Calculated properties

| Crystal | Space group | Theory | Result |
|---|---|---|---|
| Gd2HfO5 | Cmcm | r2SCAN | centroid of the Gd-projected phonon DOS 150 cm⁻¹; centroid of the Hf-projected phonon DOS 159 cm⁻¹; centroid of the O-projected phonon DOS 408 cm⁻¹ |
| Ag₃Hg₂In₃Te₈ | #81 | r2SCAN+rVV10 | Ag RMS displacement per axis at 0 K 0.055 Å; Hg RMS displacement per axis at 0 K 0.049 Å; In RMS displacement per axis at 0 K 0.045 Å; Te RMS displacement per axis at 0 K 0.043 Å |